{"compound": "Ni2Sb2Zr", "space_group": "I4/mmm", "method": "LDA", "E_f [eV per atom]": -0.29}
{"compound": "ZnLa2MnO6", "space_group": "R-3", "method": "HSE06", "E_f [eV per atom]": -2.66}
{"compound": "ordered RhAl0.625Ga0.375", "space_group": "P1", "system": "P1 order with 50% unlike pairs", "method": "r2SCAN", "E_f [eV per atom]": -0.86}
{"compound": "AgAuSr", "space_group": "C2/m", "method": "OFR2", "remark": "doubtful: it includes the strain energy of another functional's geometry", "E_f [eV per atom]": -0.53}